Simulation summary

LDA predicts that the (001) face-centered cubic Ag surface (6.2 Å film) (remark: doubtful: it includes the strain energy of another functional's geometry) has a surface formation energy of 1.27 J/m². Measurements on Ag (Fm-3m) find a mean surface energy of 1.14 J/m² (crystal-vapor).
MACE-MPA-0 (machine-learned potential) gives the (111) surface of antifluorite Rb2Se (Fm-3m) (13.8 Å film) a surface formation energy of 0.12 J/m².
PBEsol predicts that the (11-20) surface of Sc2Y (R-3m) (6.7 Å film) has a surface formation energy of 1.23 J/m².
PET-OMat-S (machine-learned potential) predicts that the (010) TiMoSi2 surface (P-6m2, hexagonal) (8.8 Å film) has a surface formation energy of 1.87 J/m².